Calculated properties

When p-type conduction in In5As3Se3 (Pmm2, #25) is calculated with HSE06 with spin–orbit coupling, the thermopower at 900 K for a doping level of 1e+18 cm⁻³ is 467 uV/K, the thermopower at 900 K for a doping level of 1e+19 cm⁻³ is 469 uV/K, the thermopower at 900 K for a doping level of 1e+20 cm⁻³ is 277 uV/K and the thermopower at 900 K for a doping level of 1e+21 cm⁻³ is 105 uV/K.